Relaxed structures from a DFT study of Li on Zn's site next to S on O's site in ZnO (P63mc)

They can include metastable forms, forms that only their symmetry keeps from distorting, and reference structures, such as a clean host or a free molecule. Many lattices were held, and may come from another functional. Learned potentials proposed many of the starting structures, and made any amorphous part.

A supercell with the defect (1 Li, 69 O, 1 S and 69 Zn atoms, net moment 1 μB), relaxed in HSE06:
140
Lattice="0 11.2078 -5.2115 8.0885 -8.4059 -5.2115 -8.0885 -8.4059 -5.2115" pbc="T T T"
O 0 -9.356 -13.646
O 0.001 -3.749 -13.645
Zn 0 -1.89 -13.079
Zn 0 -7.476 -13.035
Zn -1.609 -4.66 -13.042
Zn 1.61 -4.66 -13.042
Zn -3.268 -1.885 -12.999
Zn 3.269 -1.886 -12.998
S 0.001 -13.173 -11.052
O -3.237 -7.461 -11.055
O 0 -7.491 -11.053
O 3.236 -7.462 -11.055
O -1.618 -4.68 -11.055
O 1.618 -4.68 -11.054
O 0 -1.867 -11.078
O -4.841 0.912 -11.058
O 4.843 0.915 -11.058
O -1.64 -10.264 -11.044
O 1.639 -10.268 -11.043
O -3.245 -1.882 -11.031
O 3.246 -1.882 -11.03
O -1.618 0.942 -11.028
O 1.619 0.943 -11.027
Zn 0 -3.732 -10.453
Zn -0.001 -9.351 -10.416
Zn -1.612 -6.542 -10.429
Zn 1.612 -6.542 -10.429
Zn -3.229 -3.753 -10.423
Zn 3.23 -3.753 -10.423
Zn -4.853 -0.941 -10.413
Zn -1.614 -0.943 -10.448
Zn 1.614 -0.943 -10.448
Zn 4.854 -0.939 -10.413
Zn -6.453 1.848 -10.435
Zn -3.246 1.878 -10.434
Zn 0 1.874 -10.413
Zn 3.246 1.878 -10.434
Zn 6.454 1.852 -10.436
Zn -1.843 -12.057 -10.309
Zn 1.848 -12.06 -10.305
Li 0.005 -15.469 -10.243
O -4.872 -6.537 -8.451
O 4.872 -6.536 -8.451
O -6.451 -3.732 -8.504
O 0 -3.738 -8.467
O 6.449 -3.731 -8.506
O -1.619 -0.947 -8.466
O 1.619 -0.947 -8.466
O -3.247 1.865 -8.459
O 3.247 1.866 -8.459
O 6.475 1.863 -8.451
O -4.853 4.674 -8.45
O 4.853 4.674 -8.45
O -1.658 -12.117 -8.372
O 1.659 -12.117 -8.37
O -3.24 -9.33 -8.445
O 0 -9.341 -8.441
O 3.24 -9.33 -8.446
O -1.621 -6.545 -8.45
O 1.621 -6.545 -8.449
O -3.235 -3.743 -8.447
O 3.235 -3.742 -8.446
O -4.857 -0.939 -8.435
O 4.857 -0.938 -8.435
O -6.474 1.863 -8.45
O 0 1.866 -8.436
O -1.618 4.671 -8.447
O 1.618 4.671 -8.447
Zn -1.632 0.92 -7.859
Zn 1.632 0.92 -7.859
Zn -4.858 -10.271 -7.823
Zn 4.858 -10.271 -7.823
Zn -1.623 -10.241 -7.784
Zn 1.623 -10.241 -7.783
Zn -3.252 -7.458 -7.816
Zn 0 -7.467 -7.818
Zn 3.252 -7.458 -7.816
Zn -4.853 -4.675 -7.82
Zn -1.611 -4.673 -7.835
Zn 1.611 -4.673 -7.835
Zn 4.853 -4.674 -7.82
Zn -6.469 -1.883 -7.82
Zn -3.231 -1.874 -7.826
Zn 0 -1.873 -7.837
Zn 3.232 -1.874 -7.827
Zn 6.468 -1.882 -7.821
Zn -4.859 0.935 -7.821
Zn 4.859 0.936 -7.821
Zn -3.244 3.73 -7.844
Zn 0 3.737 -7.831
Zn 3.244 3.731 -7.842
Zn -1.61 6.544 -7.83
Zn 1.61 6.543 -7.829
O -1.59 -4.68 -5.856
O 1.591 -4.68 -5.856
O -0.001 -1.864 -5.856
O -1.641 0.918 -5.885
O 1.641 0.918 -5.885
O -3.247 3.726 -5.864
O 3.246 3.727 -5.863
O -1.616 6.549 -5.852
O 1.616 6.548 -5.852
O -6.459 -7.516 -5.846
O -3.24 -7.465 -5.84
O 0.001 -7.474 -5.84
O 3.241 -7.465 -5.841
O 6.464 -7.509 -5.845
O -4.771 -4.671 -5.843
O 4.772 -4.67 -5.843
O -3.231 -1.868 -5.844
O 3.23 -1.867 -5.844
O -0.001 3.733 -5.84
O 0 9.329 -5.837
Zn 0 1.82 -5.321
Zn -1.644 4.679 -5.279
Zn 1.642 4.678 -5.278
Zn -4.897 -6.551 -5.224
Zn -1.622 -6.542 -5.22
Zn 1.622 -6.542 -5.219
Zn 4.897 -6.549 -5.224
Zn -3.171 -3.732 -5.214
Zn 0 -3.725 -5.222
Zn 3.171 -3.731 -5.214
Zn -4.824 -0.905 -5.21
Zn -1.612 -0.93 -5.216
Zn 1.612 -0.93 -5.216
Zn 4.823 -0.903 -5.21
Zn -3.226 1.868 -5.216
Zn 3.225 1.869 -5.215
Zn 0 7.469 -5.206
O 0 1.796 -3.357
O -3.228 -3.733 -3.238
O 0 -3.73 -3.245
O 3.228 -3.734 -3.238
O -1.617 -0.94 -3.244
O 1.617 -0.94 -3.244
Zn -0.002 3.681 -2.928
Zn 0 -1.863 -2.606
Zn -1.595 0.931 -2.579
Zn 1.595 0.93 -2.579
